Calculated properties

* PtZn/a-HfO2 interface: DFT-r2SCAN (remark: a learned potential made the glass; this method failed a lab check: effective work function on HfO₂) EWF 4.266 eV